{"formula": "molybdenum", "sg": "Im-3m", "case": "in tension along [211], other stresses relaxed", "xc": "r2SCAN", "interatomic distance for the most elongated Mo–Mo neighbor pair under 12.5% tensile strain [Å]": 3.059, "interatomic distance for the most elongated Mo–Mo neighbor pair under 15% tensile strain [Å]": 3.121, "interatomic distance for the most elongated Mo–Mo neighbor pair under 17.5% tensile strain [Å]": 3.179, "interatomic distance for the most elongated Mo–Mo neighbor pair under 20% tensile strain [Å]": 3.229, "interatomic distance for the most elongated Mo–Mo neighbor pair under 21.2% tensile strain [Å]": 3.251, "interatomic distance for the most elongated Mo–Mo neighbor pair under 22.5% tensile strain [Å]": 3.262}